Simulation summary

Q: What does ωB97M-V//ωB97X-D3(BJ) give for the gas-phase dissociation CdMe⁻ → Cd + CH3⁻ (remark: not checked against measurements)?
A: The dissociation energy at 0 K is 1.36 eV.

Q: What does RPBE on r²SCAN+rVV10 geometries give for (001)-oriented polar orthorhombic Hf$_{0.5}$Zr$_{0.5}$O$_{2}$ (space group Pca2_1) between short-circuited (110)-oriented molybdenum electrodes (8 cation planes thick, ordered alloy, bcc Mo strained to fit the film, abrupt single-domain model, polarization counted from cubic fluorite, with 1/2 O added and 1/2 H added for each outermost cation at its top interface, polarized away from the top interface) (remark: not checked against measurements; includes any change in the interface's reconstruction)?
A: The energy change from the stoichiometric interface (relative to O2 and H2 at 0 K, uncorrected) is -3.65 eV per OH added.